Task: estimate the r2SCAN+rVV10 result for an inhibitor layer of aniline (bound by aniline + OH* → C6H6N* + H2O) on hydroxylated m-ZrO2(-111) surface (4.5 bridging OH/nm²) (1.33 nm² cell, 0.8 molecules per nm²).
Answer: mean nitrogen-zirconium bond length to the surface 2.17 angstrom, mean carbon-zirconium bond length to the surface 2.82 angstrom, average total Bader charge of the largest chemisorbed fragment of a molecule -0.63 e and inhibitor-induced change in the dipole moment of the cell, relative to the uninhibited surface, positive if its positive end points away from the surface 0.01 e Å